First-principles data

formula  symmetry  theory  SnO₂–GeO₂ mixing energy (I41/amd endmembers as reference) [meV per atom]
SnGeO4  F222  PET-OMat-S (machine-learned potential)  49.34